First-principles data

formula  system  method  remark  energy of the pre-reaction complex relative to the gas-phase molecule and the bare glass [eV]
amorphous SiBCN with 8 at.% H (Si28B24N54C8H10 model)  reaction Si-C + NH3 → Si-NH2 + H-C of one molecule with one Si-C bond, one bond selected for low ETS, r = 1.93 Å, θ(Si–C–X) = 95°/112°/129°, nearest neighbors of attacked Si: 3 N and 1 C, of leaving C: 2 B and 2 Si  r2SCAN on r2SCAN+rVV10 geometries  not checked against measurements; the glass is a bond-switching model; this glass's gap and easiest reactions may be those of defects  -0.56
MgSiO3 in the amorphous state  reaction Mg-O + H2O → Mg-OH + H-O of one molecule with one Mg-O bond, at one 3.04 Å bond picked as typical, with the attacked Mg bonded to 5 O, and the leaving O to 2 Si at angles of 77° and 149° to the bond  r2SCAN on r2SCAN+rVV10 geometries  not checked against measurements; a learned potential made the glass; other bonds change too; the search is unsure in glasses with a metal; counted from a lower form of the glass  -0.73
organosilicate glass (SiCOH) with CH2 as a quarter of its bridges (modelled as Si32C16O48H32)  reaction Si-C + NH3 → Si-NH2 + H-C of one molecule with one Si-C bond, at one 1.87 Å bond picked as typical, with the attacked Si bonded to 2 O and 2 C, and the leaving C to 2 H and 2 Si at angles of 108°, 108° and 120° to the bond  r2SCAN+rVV10  not checked against measurements; the glass is a bond-switching model  -0.26
hydrogenated amorphous silicon carbonitride (SiCN:H) with 39% H (modelled as Si36N22C28H54)  reaction Si-CH3 + HF → Si-F + CH4 of one molecule with one Si-CH3 bond, at one 1.87 Å bond picked as typical, with the attacked Si bonded to 2 N and 2 C, and the leaving C to 3 H and 1 Si at angles of 107°, 111° and 115° to the bond  PBE0-D3(BJ) on r2SCAN+rVV10 geometries  not checked against measurements; the glass is a bond-switching model  0.40
amorphous hydrogenated silicon carbide (a-SiC:H) containing 42 at.% hydrogen (Si40C44H60 model)  reaction Si-H + HF → Si-F + H2 of one molecule with one Si-H bond, one representative 1.48 Å bond, attacked Si coordinated by 1 H and 3 C, leaving H by 1 Si  r2SCAN+rVV10  not checked against measurements; the glass is a bond-switching model  -0.37
BPSG with an atomic ratio B:P:Si = 3:2:14 (modeled as Si28B6P4O75)  reaction B-O + NH3 → B-NH2 + H-O of one molecule with one B-O bond, one representative 1.35 Å B–O bond in a 149° B–O–Si linkage, with 3 O ligands on the attacked B and 1 B and 1 Si on the leaving O  r2SCAN+rVV10  not checked against measurements; the glass is a bond-switching model; other bonds change too  -0.80
amorphous SiO2  reaction Si-O + H2O → Si-OH + H-O of one molecule with one Si-O bond, at one 1.63 Å bond picked as typical, with the attacked Si bonded to 4 O, and the leaving O to 2 Si at an angle of 126° to the bond  r2SCAN+rVV10  not checked against measurements; a learned potential made the glass  -0.51
amorphous organosilicate dielectric (SiCOH) averaging 0.67 methyl groups per silicon atom (simulated as Si27C18O45H54)  reaction Si-CH3 + H2 → Si-H + CH4 of one molecule with one Si-CH3 bond, single site chosen for a low-energy product: bond length 1.84 Å, Si under attack with 3 O and 1 C neighbors, departing C with 3 H and 1 Si neighbors and angles to the bond of 107°, 112° and 113°  rev-vdW-DF2 on r2SCAN+rVV10 geometries  not checked against measurements; the glass is a bond-switching model  0.02
Zn2SiO4 in the amorphous state  reaction Si-O + H2O → Si-OH + H-O of one molecule with one Si-O bond, one site chosen for a low-lying TS, bond length 1.6 Å, attacked Si neighbors: 4 O, leaving O neighbors: 1 Si + 1 Zn, Si–O–Zn angle: 109°  r2SCAN+rVV10  not checked against measurements; a learned potential made the glass; other bonds change too; the search is unsure in glasses with a metal  -1.09
hydrogenated a-Si containing 10 atomic percent hydrogen (represented by H12Si108)  reaction Si-H + H2O → Si-OH + H2 of one molecule with one Si-H bond, at one 1.5 Å bond picked for a low product, with the attacked Si bonded to 1 H and 3 Si, and the leaving H to 1 Si  PBE0-D3(BJ) on r2SCAN+rVV10 geometries  not checked against measurements; a learned potential made the glass; some cells of the glass have a lower form  -0.13
phosphosilicate glass with one P to eight Si (modelled as Si32P4O74)  reaction P-O + H2 → P-H + H-O of one molecule with one P-O bond, at one 1.57 Å bond picked as typical, with the attacked P bonded to 4 O, and the leaving O to 1 P and 1 Si at an angle of 153° to the bond  PBE0-D3(BJ) on r2SCAN+rVV10 geometries  not checked against measurements; the glass is a bond-switching model  -0.15
Zr2Al2O7 in the amorphous state  reaction Al-O + NH3 → Al-NH2 + H-O of one molecule with one Al-O bond, for one 1.85 Å Al–O bond chosen for a low-energy transition state, attacked Al bonded to 5 O, leaving O bonded to 1 Al and 3 Zr at 91°, 101° and 110° to that bond  rev-vdW-DF2 on r2SCAN+rVV10 geometries  not checked against measurements; a learned potential made the glass; the search is unsure in glasses with a metal  -0.12
non-crystalline SiCN hydrogenated to 21 at.% H (cell formula Si46N32C26H28)  reaction Si-H + H2O → Si-OH + H2 of one molecule with one Si-H bond, at a representative 1.48 Å Si–H bond, with the attacked Si coordinated by 1 H, 1 N and 2 C, and the leaving H by 1 Si  r2SCAN on r2SCAN+rVV10 geometries  not checked against measurements; the glass is a bond-switching model; this glass's gap and easiest reactions may be those of defects  -0.30
Hf2Si2O5N2 in the amorphous state  reaction Hf-O + HF → Hf-F + H-O of one molecule with one Hf-O bond, at one 1.89 Å bond picked as typical, with the attacked Hf bonded to 3 O and 2 N, and the leaving O to 1 Si and 1 Hf at an angle of 157° to the bond  r2SCAN+rVV10  not checked against measurements; a learned potential made the glass; the search is unsure in glasses with a metal  -0.62
GeO2 in the amorphous state  reaction Ge-O + H2O → Ge-OH + H-O of one molecule with one Ge-O bond, one typical bond, r = 1.75 Å, θ(Ge–O–Ge) = 132°, nearest neighbors of attacked Ge: 4 O, of leaving O: 2 Ge  r2SCAN on r2SCAN+rVV10 geometries  not checked against measurements; a learned potential made the glass; other bonds change too  -0.48
non-crystalline SiO2 with 1 mol of OH per 6 mol of Si (simulation cell Si36O75H6)  reaction Si-OH + HCl → Si-Cl + H2O of one molecule with one Si-OH bond, at one 1.62 Å bond selected for a low transition-state energy, attacked Si coordinated by 4 O, leaving O by 1 H and 1 Si, Si–O–H angle 118°  r2SCAN on r2SCAN+rVV10 geometries  not checked against measurements; the glass is a bond-switching model  -0.29